| formula | symmetry | case | method | remark | result | measured |
|---|---|---|---|---|---|---|
| In2 S1 Se1 Te1 | Cm | isolated sheet, 1 layer | HSE06+D3(BJ) | doubtful | calculated bandgap energy 0.4 eV | - |
| Pd2 Pt3 | - | (110)-oriented slab, about 8 Å thick ({100} on the underlying cubic axes) | PBEsol | - | DOS near EF (about ±0.2 eV) 1.747 states/eV per atom | - |
| CaPtF6 | R-3 | Mg substituting for Ca, 1 in 4 | PBEsol | - | substitution energy 1.8 eV | - |
| strontium hexafluorotitanate(001) | Fm-3m | 12.8 Å film | r2SCAN | - | calculated smallest direct gap 5.180 eV | - |
| ZnMoO4 | C2/m | - | HSE06 | - | calculated largest spacing between adjacent energy levels near the Fermi level 5.145 eV; calculated E_LUMO − E_HOMO 5.145 eV | ZnMoO4 (wolframite, P2/c): band gap = 3.22 eV |
| Au2 V3 | I4/mmm | - | PET-MAD-S 1.6 (machine-learned potential) | - | mean atomic volume 15 Å^3/atom | - |
| K2ZrTaO6 | Fm-3m | Hf substituting for Zr, 1 in 4 | SevenNet-0 (machine-learned potential) | - | substitution energy -0.7 eV | - |
| rocksalt niobium carbide | - | scandium incorporated on the niobium sublattice (Sc_Nb), 1 in 16 | PBEsol | doubtful | substitution energy -0.4 eV | - |